Computed values

Q: What does r²SCAN+U+rVV10 give for wolframite nickel tungstate?
A: The density is 7.99 g/cm³ and the energy above competing phases is -73 meV/atom.

Q: What does r²SCAN+rVV10 give for Mg2CdSe3 [Cmc21]?
A: The net magnetic moment is 0.00 μB per atom.

Task: estimate the HSE06 result for ordered Cd0.75Zn0.25S [Pmn21, no. 31].
Answer: theoretical least direct gap 2.38 eV, density 4.59 g/cm³ and energy above competing phases 5 meV/atom

Q: What does r2SCAN give for the point defect H_i in CsC2N5 [C2/c, no. 15]?
A: The binding energy of one added H atom is -1.23 eV, the volume that one added H atom takes up is 2.3 Å³ and the change of the cell's net moment with one H atom added is 1 μB.

Task: estimate the BEEF-vdW, on RPBE's structures result for the (110) surface of Pd3Te2 [Cmcm].
Answer: adsorption energy of H by BEEF-vdW 0.09 eV, adsorption energy of S by BEEF-vdW -0.50 eV and adsorption energy of H less that of S by BEEF-vdW 0.59 eV

Q: What does r2SCAN give for Ti2In2N [R-3m]?
A: The net magnetic moment is 0.00 μB per atom.

Q: What does r2SCAN give for orthorhombic lithium superoxide?
A: The largest atomic moment is 0.27 μB, the magnetisation is 0.00 T and the lead of parallel spins over the best other order is -19 meV per magnetic atom.

Q: What does r²SCANh give for ordered Ga0.5Al0.5N [Pna21, no. 33]?
A: The volume is 10.8 Å³ per atom.

Task: estimate the r2SCAN result for Fe2Ni5Ga [P4/mmm, no. 123].
Answer: density 8.83 g/cm³, energy above competing phases 23 meV/atom, cohesive energy 4.60 eV/atom and states at Fermi level 0.59 per eV per atom

Task: estimate the r2SCAN result for Lu2NiAg [P4/mmm, no. 123].
Answer: spin polarisation of the current, negative for the minority spin 0.00 %, lowest plasma frequency of any direction 5.49 eV, highest plasma frequency of any direction 5.78 eV, resistivity times mean free path 10.0 10⁻¹⁶ Ω m², resistivity times mean free path, along the best axis 9.6 10⁻¹⁶ Ω m² and resistivity times mean free path, along the worst axis 11.0 10⁻¹⁶ Ω m²

Q: What does r2SCAN give for the (121) surface of kesterite-type Ag2ZnGeS4?
A: The surface energy is 0.49 J/m².

Task: estimate the r2SCAN result for Hf5O2N5 [C2/m, no. 12].
Answer: net magnetic moment 0.00 μB per atom